Calculated properties

Q: What does rev-vdW-DF2//r2SCAN+rVV10 give for the reaction Y(MeCp)3 → C18H20Y* + H* (by C-H scission, on the surface's metal atoms; Y(MeCp)3 = tris(methylcyclopentadienyl)yttrium) at a full inhibitor layer of aniline (bound by aniline → C6H6N* + ½ H2; 4.5 per nm²) on bare TiN(100) surface (1.78 nm² cell) (remark: not checked against measurements; a higher saddle may lie on the way; from a constrained structure, not a true saddle)?
A: The transition-state energy (relative to the separated reactants) is 2.97 eV, the activation barrier (from the adsorbed state) is 3.44 eV and the shift of the transition-state energy by the inhibitor (inhibited less uninhibited surface, each at its best site) is 2.71 eV.

Task: estimate the optB88-vdW//r2SCAN+rVV10 result for the reaction Hf(NEtMe)4 → Hf(NEtMe)3* + NEtMe* (opening one of the surface's Si-O bonds; Hf(NEtMe)4 = tetrakis(ethylmethylamido)hafnium) on amorphous SiO2 surface with 4.1 F atoms per nm² (1.45 nm² cell) (remark: not checked against measurements; one patch of a glass that a learned potential made; the slab has a lower form).
Answer: reaction energy (from the separated reactants to the adsorbed products, with the surface annealed) -2.03 eV

Task: estimate the rev-vdW-DF2//r2SCAN+rVV10 result for the reaction HfCl4 → HfCl3* + Cl* on monoclinic HfO2(001) after amination to coverages of 3.8 nm⁻² bridging NH2 and 3.8 nm⁻² bridging OH (1.06 nm² cell) (remark: r2SCAN+rVV10 missed its lab check on barriers; a lower path may exist; the slab has a lower form).
Answer: activation barrier (from the adsorbed state) 1.67 eV and transition-state energy (relative to the separated reactants) -0.27 eV